Calculated properties

Formula  Symmetry  System  Functional  Remark  ⁹¹Zr Fermi contact term A$_{iso}$ [MHz]
ordered Hf$_{0.5}$Zr$_{0.5}$O$_2$  Pc  defect pair of a Ga dopant on a Hf site and a C dopant on an O site, polar orthorhombic phase, Hf and Zr in alternate (001) planes, charge 0, spin 1/2, on the O site with 2 Hf and 1 Zr at a mean 2.11 Å, about C1 symmetry, nucleus: Zr with 7 O at 2.03 to 2.83 Å and 1 C at 2.31 Å, 2.31 Å from the atom with the most spin  hybrid DFT (HSE06)  this charge is never the stable one; the isotropic part is numerically unsure by about 3 MHz; the isotropic part lacks core polarization  12.6
baddeleyite (ZrO$_2$)  -  defect pair of a Si dopant on a Zr site and a Nb dopant on a Zr site, charge 0, spin 1/2, about C1 symmetry, nucleus: Zr with 7 O at 2.03 to 2.36 Å, 3.5 Å from the atom with the most spin  DD-PBE0 on HSE06 geometries  hardly checked against measurements for such a metal; the isotropic part is numerically unsure by about 3 MHz; the isotropic part lacks core polarization  -5.89